InGeSb₂ (R-3m, rhombohedral); OFR2; N(E) within ~0.2 eV of EF 0.510 states/eV per atom; average Fermi velocity 9.627 10⁵ m/s
KCoO₂ (P4/nmm, tetragonal); LDA+U (remark: not the ground state); maximum local spin moment 2.995 μ_B
HfRuCoGa (F-43m, cubic); MACE-MPA-0 (machine-learned potential); G_Hill 82.90 GPa; polycrystalline Young's modulus (Hill) 217.4 GPa; elastic stiffness c11 282.0 GPa; elastic stiffness c12 146.6 GPa; elastic stiffness c44 94.91 GPa; Poisson's ratio (Hill) 0.311
cubic barium difluoride, started as C2/m; N12-SX (remark: doubtful: it includes the strain energy of another functional's geometry); E − E_fluorite 0.01 meV atom⁻¹
NbTiSi (I4/mmm, tetragonal); PET-OMat-S (machine-learned potential); bulk modulus 158 GPa
HfSn2 (Cmcm); MACE-MPA-0 (machine-learned potential); V/N 22.6 Å³ per atom
In₂Al₂N₃As (Pm, monoclinic), -1% biaxial strain in the (001) plane; r2SCAN meta-GGA (remark: without LO-TO splitting); highest Γ-point phonon frequency 652 cm-1
Cs2CoS2F (P-3m1); ωB97X; calculated direct band gap 6.861 eV
K₂GeBr₄ (C2/m, monoclinic), -1% biaxial strain in the (001) plane; DFT (PBEsol); V/N 30.6 Å³ per atom
MgPtCu₂ (P4/mmm, tetragonal); PBEsol+SOC; N(E) within ~0.2 eV of EF 0.217 states/eV per atom; average Fermi velocity 8.111 10⁵ m/s
SrMgCu₂Ga₂ (P-3m1, trigonal); HSE06 hybrid DFT (remark: without LO-TO splitting); highest Γ-point phonon frequency 252 cm-1
ScLiZnAl (F-43m); DFT (PBEsol); Debye temperature derived from elastic moduli 475.9 K